1. gaseous NI3, name: nitrogen triiodide: B2GP-PLYP-D3(BJ)//ωB97X-D3(BJ) VIE 8.68 eV
2. amorphous In-Ga-Zn oxide (In:Ga:Zn = 2:2:1), O atom (bonded to 2 In and 1 Ga at 1.84 to 2.13 Å), defect-free, quenched sample 4: LAK on r2SCAN geometries (remark: such values missed their lab check; a learned potential made the glass) C_Q(¹⁷O) 3.73 MHz
3. dissociative attachment of a free electron to TiF2(NH3) (gas phase, products TiF(NH3)⁻ and F): CCSD(T)//ωB97X-D3(BJ) (remark: not checked against measurements; spin-contaminated) thermochemical onset at 0 K 6.21 eV
4. single N-for-O substitution in an amorphous InGaZnO4 model obtained by cooling at 3 K ps⁻¹, O site with Ga–O = 1.85 Å and Zn–O = 2.03, 2.07, 2.09 Å before defect formation: DD-PBE0 (remark: a learned potential made the glass; not checked against measurements, and a related check on crystals missed; a single hole may be bound too weakly; one site in one model; includes a lasting rearrangement of the glass) donor ionization energy (+/0) 1.07 eV, (0/-) acceptor level below the conduction band 1.45 eV, (+/0) donor level above the valence band 2.52 eV, acceptor ionization energy (0/-) 2.14 eV
5. reaction [Ti(OH)4(H2O)2] + HCO3⁻ + H⁺ ⇌ [Ti(HCO3)(OH)3(H2O)2] + H2O in aqueous solution, ligand, in any protonation state: carbonate: DLPNO-CCSD(T)/CBS//B3LYP-D4 plus ωB97M-V/SMD solvation with no outer waters and a literature proton hydration energy (remark: not checked against measurements, and ωB97M-V/SMD's mean absolute error on binding constants is 8.1 log units) log Keq at 25 °C 11.1
6. a-Al2O3 with a surface OH coverage of 7.2 per nm², reaction O-H* + MoO2Cl2 → O-MoO2Cl* + HCl at a full inhibitor layer of hexanethiol (bound by HexSH + OH* → C6H13S* + H2O; 4.5 per nm²), less one molecule per cell,, surface cell area 1.11 nm², p = 10 Pa: transition-state theory on rev-vdW-DF2//r2SCAN+rVV10 (remark: not checked against measurements; from a constrained structure, not a true saddle; one patch of a glass that a learned potential made; the slab has a lower form; with estimated vibrations) log10 of the forward rate constant from the adsorbed state (s⁻¹) at 400 °C 5.4
7. clean (0001) facet of Ru, reaction Ru(tmm)(CO)3 → Ru(tmm)(CO)2* + CO* (Ru(tmm)(CO)3 = tricarbonyl(trimethylenemethane)ruthenium) at a full inhibitor layer of hexanethiol (bound by HexSH → C6H13S* + ½ H2; 5.7 per nm²), less one molecule per cell,, surface cell area 1.57 nm², p = 10 Pa: transition-state theory on optB88-vdW//r2SCAN+rVV10 (remark: not checked against measurements; from a constrained structure, not a true saddle; the inhibitors move aside, over an unknown barrier; the top may be a constrained point on the way into the layer; with estimated vibrations) lg(r_net / s⁻¹) per site, competing pathways excluded, T = 150 °C -8.3, lg(r_net / s⁻¹) per site, competing pathways excluded, T = 250 °C -7.1, lg(r_net / s⁻¹) per site, competing pathways excluded, T = 350 °C -8.0
8. alpha-Ga2O3 (R-3c), Na on Ga's site: HSE06 (remark: a charge may not be stable) spectral width of the emission at room temperature (e⁻ capture, initial q = -1) 0.74 eV